1. Ra2ScSbO6 (No. 225): r2SCAN cell volume per atom 14.4 Å3/atom
2. Sr4InGe3 (No. 25): r2SCAN formation enthalpy -0.69 eV/atom
3. CaAs2O6 (No. 162): r2SCAN+rVV10 calculated Eg^dir 4.83 eV
4. KCuTe (No. 194): r2SCAN+rVV10 net magnetization 0.00 μ_B/atom
5. Na3GaAl2F12 (No. 1): r2SCAN (remark: without LO-TO splitting) maximum zone-center phonon frequency (no LO-TO splitting) 693 cm^-1
6. RbNa2Au3P2 (No. 166): r2SCAN+rVV10 (remark: without LO-TO splitting) maximum zone-center phonon frequency (no LO-TO splitting) 357 cm^-1
7. K2SrBe2H8 (No. 166): r2SCAN+rVV10 theoretical density 2.02 g/cm^3, formation energy with respect to competing phases 18 meV per atom, E_coh 2.77 eV/atom
8. RbAgCdAs4 (No. 119): r2SCAN+rVV10 calculated Eg 0.00 eV
9. TiSn2O4 (No. 135): r2SCAN formation enthalpy -2.20 eV/atom
10. Na2CaSbH (No. 123): HSE06 calculated Eg 1.08 eV
11. Ga2NbS2 (R3m): LDA formation enthalpy -0.71 eV/atom
12. WRe3AlB4 (No. 44): r2SCAN formation enthalpy -0.23 eV/atom
13. MgGa2 (Cmcm): PBEsol ωln 8.7 meV, λL (clean limit) 31 nm, superconducting coherence length in the clean limit 153 nm, superconducting gap anisotropy on the Fermi surface 26 %, λ⟨ω²⟩ 138 meV²
14. ScHS (P-6m2): r2SCAN+D4 theoretical density 3.51 g/cm^3, formation energy with respect to competing phases -73 meV per atom
15. Li3ScP2 (No. 164): r2SCAN formation enthalpy -1.06 eV/atom
16. PbHgSiTe4 (No. 82): r2SCAN+rVV10 cell volume per atom 32.4 Å3/atom
17. LiAuSe (Cmme): HSE06 calculated Eg 2.43 eV
18. TlSn2Sb (No. 123): r2SCAN+rVV10 theoretical density 8.17 g/cm^3, E_coh 2.89 eV/atom, D(EF) 0.439 per eV per atom
19. RaPd(CN2)2 (No. 83): r2SCAN calculated Eg^dir 1.24 eV
20. BaPd2Sb2 (No. 129): r2SCAN, for the best-conducting or the mean polarisation lowest plasmon excitation energy (polarization-averaged or polarized along the best-conducting direction) 12.67 eV
21. Na2BeSe2 (No. 72): r2SCAN+rVV10 static k value 8.8
22. Na5S2Br (No. 156): an independent-particle absorption spectrum (r2SCAN+rVV10, shifted to HSE06's gap) E(α = 1 μm⁻¹) 3.19 eV, electronic contribution to the relative permittivity at the independent-particle level 3.02, constringence 16.1, polarization anisotropy of the absorption onset 0.39 eV, calculated energy of the absorption threshold above the fundamental gap 0.12 eV
23. AcInAlH (No. 156): r2SCAN cell volume per atom 22.1 Å3/atom
24. ThSb (Pm-3m): r2SCAN hyperbolic window width ΔE 0.00 eV, C* value in CIELAB colour space 5, L* 77, a* -3, CIE b* -4, minimum ħω_p over polarizations 3.57 eV
25. CuBe (No. 221): r2SCAN net magnetization 0.00 μ_B/atom
26. ZrMnSi (No. 62): PBE cell volume per atom 15.7 Å3/atom
27. BaSn2 (No. 164): r2SCAN plasmonic FOM (−Re ε/Im ε) at 532 nm 0.00, reflectance (532 nm) 49 %, light transmittance τv of a layer of thickness 10 nm under daylight illumination 21 %, polarization-dependent reflectance difference (532 nm) 13 points
28. tin monoxide (SnO) (No. 14): HSE06 formation enthalpy -1.23 eV/atom [measured: SnO (romarchite, P4/nmm): formation enthalpy -285.8 kJ/mol]
29. LuSc2Te3 (No. 194): r2SCAN hyperbolic window width ΔE 0.00 eV, C* value in CIELAB colour space 26, L* 55, a* 25, CIE b* 8, minimum ħω_p over polarizations 2.86 eV
30. LaOS (Cmce): r2SCAN shear modulus G 43 GPa, Young modulus 111 GPa
31. Rb2WO2F4 (Cm): r2SCAN theoretical density 5.11 g/cm^3, formation energy with respect to competing phases -69 meV per atom, E_coh 4.97 eV/atom
32. tantalum monosulfide (TaS) (No. 187): PBEsol theoretical density 11.79 g/cm^3, D(EF) 0.59 per eV per atom [measured: TaS (phase not stated): density 9.2 g/cm³]